oxygen interstitial (O_i) in low-density amorphous InGaZnO$_4$, density 5.53 g/cc, where, in charge state 0, a peroxide bond joins an O with 2.29 and 2.29 Å bonds to In and an O with 2.12, 2.22 and 2.31 Å bonds to In | HISS (remark: a learned potential made the glass; not checked against measurements, and a related check on crystals missed; a single hole may be bound too weakly; one site in one model; a lower form exists) | (-1/-2) CTL below the CBM 1.86 eV | (-1/-2) CTL above the VBM 1.43 eV